Calculated properties

| Crystal | Symmetry | Case | Method | Remark | Result |
|---|---|---|---|---|---|
| (10-10) SrCu3Si2 surface | P6_3/mmc, No. 194 | 10.4 Å thick layer | HISS | doubtful: it includes the strain energy of another functional's geometry | surface energy σ 1.13 J m-2 |
| MgMn2P2O8F2 | P-1, No. 2 | Si on the P site (SiP), 1/4 substitution | HSE06 | - | calculated maximum gap around the Fermi energy 2.713 eV; calculated HOMO-LUMO gap 2.713 eV; M_tot per cell 1 Bohr magnetons; largest local magnetic moment (spin contribution) 3.454 Bohr magnetons |
| NbPd5Al | P4/mmm, No. 123 | neutral missing Al atom (VAl), 28-atom simulation cell | SG4 | - | N(E) within ~0.4 eV of E_F 0.265 states/eV per atom |
| AuSn5P4 | I4/mmm, No. 139 | - | PET-MAD-S 1.6 (machine-learned potential) | - | formation enthalpy 0.00 eV per atom |
| Y5HfN6 | C2/m | - | PET-OMAD-S (machine-learned potential) | - | volume per atom 13.6 A^3/atom |
| Ti8In | I4/mmm, No. 139 | - | WC | - | N(E) within ~0.4 eV of E_F 1.300 states/eV per atom |
| Sr2CaCr3Ni3P6 | F222 | - | WC | doubtful: it includes the strain energy of another functional's geometry | mixing enthalpy with respect to I-4m2 SrCrNiP2 and I-4m2 CaCrNiP2 8.627 meV/atom |
| (001) gamma-manganese(IV) oxide surface | C2/m, No. 12 | 19.6 Å thick layer | r²SCAN+rVV10 | not the ground state | largest local magnetic moment (spin contribution) 2.681 Bohr magnetons |
| In5N2As3 | Cm, No. 8 | S on the N site (SN), 1/6 substitution | r2SCAN | - | N(E) within ~0.4 eV of E_F 0.118 states/eV per atom |
| (11-20) Ti3AsSe3 surface | P6_3/m, No. 176 | 9.8 Å thick layer | WC | - | N(E) within ~0.2 eV of E_F 0.628 states/eV per atom |
| HfSSe | C2/m, No. 12 | - | r2SCAN | - | hole conductivity effective mass (directional harmonic mean) 0.302 m_0 |
| W2TiMoS8 | P3m1 | Bi substituting for Mo, 1 in 4 | GFN1-xTB (tight binding) | doubtful: it relaxed to a cell whose proportions differ from the given one's by over 8% | N(E) within ~0.4 eV of E_F 0.363 states/eV per atom |
| (100) red copper oxide surface | Cmcm, No. 63 | 3.7 Å thick layer | r2SCAN | - | surface energy σ 0.69 J m-2 |
| Cd5ZnSe5Te | P3, No. 143 | neutral antisite Te on the Cd sublattice (TeCd) (site 3 of 3), 36-atom supercell, referenced to the pure elements | optB88-vdW | doubtful: it includes the strain energy of another functional's geometry | E_f 2.96 eV |
| Zr4ZnCdO | P-1 | - | MS1 | - | N(E) within ~0.4 eV of E_F 0.766 states/eV per atom |
| MgIn2SnO6 | R3, No. 146 | neutral antisite Mg on the In sublattice (MgIn) (site 2 of 2), 40-atom simulation cell | LAK | - | M_tot per cell 0.992 Bohr magnetons; largest local magnetic moment (spin contribution) 0.082 Bohr magnetons |